r²SCAN run on trigonal O6Sc2Se (space group P321) finished: vibrational free energy at 50 K = 76 meV/atom, vibrational free energy at 100 K = 76 meV/atom, vibrational free energy at 200 K = 69 meV/atom, vibrational free energy at 298 K = 57 meV/atom, vibrational free energy at 600 K = -16 meV/atom, vibrational free energy at 1000 K = -167 meV/atom
r²SCAN run on orthorhombic EuLiO2 (space group Pnma) finished: vibrational free energy at 50 K = 56 meV/atom, vibrational free energy at 100 K = 54 meV/atom, vibrational free energy at 200 K = 44 meV/atom, vibrational free energy at 298 K = 25 meV/atom, vibrational free energy at 600 K = -71 meV/atom, vibrational free energy at 1000 K = -255 meV/atom
r2SCAN+rVV10 run on monoclinic BiK2ScTe4 (space group P2/m) finished: vibrational free energy at 50 K = 18 meV/atom, vibrational free energy at 100 K = 11 meV/atom, vibrational free energy at 200 K = -19 meV/atom, vibrational free energy at 298 K = -60 meV/atom, vibrational free energy at 600 K = -230 meV/atom, vibrational free energy at 1000 K = -516 meV/atom
r²SCAN run on rhombohedral O3SeY3 (space group R-3) finished: vibrational free energy at 50 K = 50 meV/atom, vibrational free energy at 100 K = 48 meV/atom, vibrational free energy at 200 K = 36 meV/atom, vibrational free energy at 298 K = 16 meV/atom, vibrational free energy at 600 K = -87 meV/atom, vibrational free energy at 1000 K = -280 meV/atom